Calculated properties

formula  symmetry  theory  result
Nb5Ir3  P63/mcm  GGA-PBE  formation energy -0.4 eV/atom
KLiBeF4  P31c  r²SCAN  electronic permittivity by r2SCAN 1.79
Sn2C8(P2O7)  P1  r2SCAN+rVV10  calculated band gap 0.0 eV
CaSnS2  Cmcm  r2SCAN+rVV10  share of Sn s in the valence edge 34 %
Ag2Lu2MgTe5  R3m  r2SCAN+rVV10  volume 31 Å³/atom
KFePdF6  P4mm  HSE06  formation energy -2.3 eV/atom
MgReC2  P63/mmc  r²SCAN  formation energy 0.3 eV/atom
Th6O6Te5Cl2  I4mm  r2SCAN+rVV10  energy above competing phases 29 meV/atom